DFT results

When an O atom (bonded to 1 In, 1 Ga and 1 Zn at 1.82 to 2.09 Å) in reduced-density amorphous InGaZnO4 (ρ = 5.24 g cm⁻³) (quenched sample no. 7, free of defects) is calculated with HSE06 on r²SCAN geometries (remark: such values missed their lab check; a learned potential made the glass), the quadrupole coupling C_Q of ¹⁷O is 4.25 MHz.